Calculated properties

Calculations on the bismuth niobium telluride BiNbTe4 (Imma, no. 74) ((010)-plane biaxial strain: +0.5%) with PET-OMAD-S (machine-learned potential) yield an atomic volume of 32 Å3/atom.
Calculations on niobium(V) oxychloride (P42/mnm, no. 136) (under an applied pressure of 1.5 GPa) with HSEsol yield a calculated lowest direct bandgap of 3.628 eV.
With PET-OMat-S (machine-learned potential), we obtain for MgYAuIn (F-43m) an arithmetic mean of the Voigt and Reuss shear moduli of 18.27 GPa, a polycrystalline Young's modulus (Hill) of 50.15 GPa, a C11 of 79.55 GPa, a C12 of 58.50 GPa, a C44 of 26.43 GPa and a Poisson's ratio (Hill) of 0.372.
Calculations on ordered CdS0.5Se0.5 (R-3m, no. 166) with PBEsol yield a density ρ of 6.613 g/cm³, a nearest-neighbor distance averaged over all atoms of 2.745 Å, an a-axis lattice constant of 3.905 Å, a unit-cell parameter c of 19.16 Å and a mean Cd-site bond distance (CN = 6) of 2.763 Å.
Calculations on ordered AlSe0.5S0.5 (R3m, no. 160) with HSE06@PBE yield a calculated lowest direct bandgap of 3.290 eV.
Calculations on ordered Cd0.75Zn0.25Te0.5Se0.5 (Cmm2, no. 35) ((010)-plane biaxial strain: +1%) with PBE yield a maximum first-shell bond length around selenium of 2.742 Å and an out-of-plane strain normal to (010) of -0.812 %.
Calculations on TiBa2SiO6 (Fm-3m, no. 225) with r2SCAN (remark: doubtful) yield an electron band mass of 1.34 m₀.
Calculations on cubic STO (uniaxially strained by -2.4% along [111]) with PBEsol yield an a-axis lattice constant of 3.881 Å, a density ρ of 5.216 g/cm³, a nearest-neighbor distance averaged over all atoms of 2.096 Å, a shortest center-to-vertex distance in the Ti coordination polyhedron of 1.940 Å, a maximum first-shell bond length around titanium of 1.940 Å and a mean transverse strain ε_trans of 0.608 %. Experiment gives unstrained SrTiO3 (Pm-3m) a density of 5.13 g/cm³ (synthetic). Experiment gives unstrained SrTiO3 (perovskite, Pm-3m) a = 3.92 Å (cubic perovskite cell).
With MACE-MPA-0 (machine-learned potential), we obtain for InGa3P3As (Amm2) an E_form of -0.4 eV atom⁻¹.
With PBE, we obtain for the barium hafnium oxide Ba2HfO4 (I4/mmm, no. 139) (under an applied pressure of 12 GPa) an atomic volume of 16 Å3/atom.
With HSEsol, we obtain for ordered SnS1.25Se0.75 (Pm, no. 6) (Pm configuration, 33% heteroatomic pairs) (remark: doubtful: it includes the strain energy of another functional's geometry) a relative energy taking the Pm atomic ordering with 50% unlike-species pairs as zero of 3.749 meV per atom.
With PBEsol, we obtain for Ge4SSe3 (Imma) an atomic volume of 21 Å3/atom.
Calculations on ordered HfSn0.5Si0.5O4 (Imm2, no. 44) with PBE0@PBE yield a calculated bandgap of 5.2 eV.
Calculations on SbAlP2 (P-4m2, no. 115) with LDA yield an average DOS within approximately ±0.2 eV of the Fermi level of 0.377 states/eV per atom and a Fermi-surface average of v_F of 5.124 10⁵ m/s.
Calculations on an ultrathin sheet of SnTaS2Se2 (under an in-plane biaxial strain of +1.6%) with MS2 (remark: doubtful) yield a work function of 5.3 eV.
With optB88-vdW, we obtain for Bi2Sc2AsCl (P3m1, no. 156) a calculated bandgap of 0.0 eV.